DFT results

Compound, System, Method, Remark, +3/+2 trap level above the In₀.₅Ga₀.₅As valence band edge [eV], +2/+1 trap level above the In₀.₅Ga₀.₅As valence band edge [eV], +1/-1 trap level above the In₀.₅Ga₀.₅As valence band edge [eV]
near-interface V_In at the cation-terminated In₀.₅Ga₀.₅As(001)/Al₂O₃ interface, "9.3 Å into the In0.5Ga0.5As from interface 2, the lower cation-terminated (001) face of In0.5Ga0.5As against Al2O3, at a site bonded to 4 As", HISS, one site in one model; a metastable level in HSE06; the defect moves or rebonds away from this site; the same calculation in HSE06 missed its lab check, 0.54, 0.06, 0.56